Computed values

Crystal; Space group; Method; Remark; ΔE_mix vs. Pm-3m BaZrO3 and Pm-3m BaPbO3 [meV/atom]
Ba2ZrPbO6; Fm-3m; SevenNet-l3i5 (machine-learned potential); doubtful: the cell and its end members may not have kept one structure; -17.21